DFT results

crystal & symmetry & theory & volume per atom [Å^3/atom] \\
\hline
Na6 O9 S2 & Fm$\bar{3}$m & r2SCAN+rVV10 & 12.9 \\